Computed values

- the reaction Ru(cymene)(tmm)* + O* → Ru(cyclo[C(CH(CH3)2)CHCHC(CH2)CHCH])(tmm)* + OH* on Ru(0001), cymene: p-cymene, tmm: trimethylenemethane: optB88-vdW//rev-vdW-DF2 (remark: the same calculation in rev-vdW-DF2 missed its lab check) energy barrier measured from the isolated adsorbed reactants 1.49 eV
- the reaction Ir(MeCp)(cod)* + H* → Ir(cod)* + MeCpH* on Ir(111), MeCpH: 1-methylcyclopentadiene, cod: 1,5-cyclooctadiene: rev-vdW-DF2 (remark: this method missed its lab check; the saddle is only one stage's, and another may be higher; DFT didn't follow the whole path) energy barrier measured from the isolated adsorbed reactants 0.78 eV
- conversion of surface-bound Al(CH3)2 and WBr5 into surface-bound Al(CH3)2Br and WBr4 on W(110): optB88-vdW//rev-vdW-DF2 (remark: the same calculation in rev-vdW-DF2 missed its lab check; close to its periodic image, so may depend on the cell's size; only an estimate, as no saddle converged; a reactant or product has no intact minimum; the top lies below the separated reactants or products) energy barrier measured from the isolated adsorbed reactants -0.21 eV
- reaction H2* + Cl* → HCl* + H* on Si/Ti-terminated C54-TiSi2(131) (axes a < b < c): optB88-vdW//rev-vdW-DF2 (remark: the same calculation in rev-vdW-DF2 missed its lab check; freeing the products takes more than this barrier; a reactant or product has no intact minimum) energy barrier measured from the isolated adsorbed reactants 1.62 eV